Si$_{5}$C$_{3}$ (#121), +1.5% uniaxial strain along [001] / PBEsol / volume: 12.4 Å³/atom